With DFT-r2SCAN, we obtain for AgCs₂F₃ [Immm] a volume of 22 Å³ per atom. Calculations on NbTi₂Zr₃N₆ [P3m1] with r2SCAN+SOC yield a calculated band gap of 0.0 eV. Calculations on SnInAg₂Sb₂ [R3m] with SCAN yield a density of states within about 0.2 eV of the Fermi level of 0.387 states/eV per atom. With DFT-PBEsol, we obtain for PbFCl-type LaSeF [P4/nmm] a bulk modulus of 91 GPa. Calculations on GaInMg₂Sr [Fmm2] with DFT-PBEsol yield a density of states within about 0.4 eV of the Fermi level of 0.487 states/eV per atom and a highest zone-centre vibration of the computed cell of 248.3 cm⁻¹. With DFT-HSE06, we obtain for Al₆Rh₄TiTa [I4/mmm] a volume of 14 Å³ per atom. With DFT-HSE06, we obtain for Au₂S (gold(I) sulfide) [Pn3̄m] a calculated band gap of 3.0 eV. Calculations on Zn₂Pd₂MgSr [P3̄m1] with PET-OMat-S (machine-learned potential) yield an elastic constant C44 of 19.79 GPa, a Poisson's ratio (Hill average) of 0.318, a longitudinal speed of sound in a polycrystal of 3.711 km/s, a transverse speed of sound in a polycrystal of 1.916 km/s and an elastic Debye temperature of 232.7 K. Calculations on Cd₂Mg₂KSb₃ [R3̄m] with DFT-PBEsol yield a lowest optical phonon at the zone centre (negative if imaginary) of 34.04 cm⁻¹. With PET-OMat-S+D3(BJ) (machine-learned potential), we obtain for NbKTe₂ [P6₃/mmc] an elastic constant C44 of 32.17 GPa, a Poisson's ratio (Hill average) of 0.261, a longitudinal speed of sound in a polycrystal of 3.902 km/s, a transverse speed of sound in a polycrystal of 2.219 km/s and an elastic Debye temperature of 243.4 K. Calculations on In₄AsPSb₂ [Cm] ([010]–[100] shear strain: +1.2%) with optB88-vdW yield an energy relative to the unstrained cell of 0.239 meV/atom and a shear stress of 0.198 GPa. Calculations on Ca₆S₅Se [C2/m] (-3% [100] uniaxial strain, lateral dimensions fixed) with vdW-DF3-opt2 yield an energy relative to the unstrained cell of 7.722 meV/atom and a uniaxial stress, positive in tension of -3.642 GPa. With SevenNet-0+D3(BJ) (machine-learned potential), we obtain for Li2SnF6 [P-31m] an energy of formation of -2.8 eV per atom. Calculations on PdHf₃ [P4/mmm] with PET-OMat-S (machine-learned potential) yield a volume of 20 Å³ per atom. With DFT-r2SCAN, we obtain for Co₂RhTi₃ [P4/mmm] (remark: doubtful) a shear modulus (Hill average) of 77.79 GPa, a Young's modulus (Hill average) of 203.5 GPa, an elastic constant C11 of 263.2 GPa, an elastic constant C12 of 137.7 GPa, an elastic constant C13 of 124.9 GPa and an elastic constant C33 of 289.7 GPa. Calculations on Al₂Ga₃InSb₆ [Cm] with AM05 (remark: doubtful: it includes the strain energy of another functional's geometry) yield an energy of formation of -0.1 eV per atom. Calculations on InCrAg₂O₄ [C2/m] with DFT-PBEsol (remark: not the ground state) yield an energy of formation of -1.2 eV per atom. Calculations on Be₄Se₃S [I4mm] with HSE06+D3 yield a density of 3.505 g/cm³, a mean distance to the nearest neighbour of 2.163 Å, a lattice constant a of 5.039 Å, a lattice constant c of 11.38 Å, a mean distance from Se to its 4 nearest neighbours of 2.240 Å and a mean distance from S to its 4 nearest neighbours of 2.117 Å. Calculations on Rh₃Pt [Cmmm] with optPBE-vdW (remark: without LO-TO splitting) yield a top optical phonon of 225 cm⁻¹. Calculations on Cd₂Mg₂CsP₃ [R3̄m] with r2SCAN0 yield a calculated band gap of 2.2 eV. Calculations on HgCd₃S₂Se₂ [R3m] with MS-PBEl yield a volume of 28 Å³ per atom. Calculations on C₅P₄ [R3c] (pressure: 0.5 GPa) with rVV10 (remark: without LO-TO splitting) yield a top optical phonon of 1494 cm⁻¹. Calculations on ZnMgGeSe₄ [I4̄] (fixed ZnCdGeSe₄ cell) with DFT-PBEsol (remark: without LO-TO splitting) yield a top optical phonon of 277 cm⁻¹. Calculations on PbZnCu₂O₄ [C2/m] with DFT-r2SCAN yield a density of 7.224 g/cm³, a mean distance to the nearest neighbour of 1.893 Å, a lattice constant a of 11.71 Å, a lattice constant b of 3.311 Å, a lattice constant c of 5.556 Å and a β of the conventional cell of 98.45 °.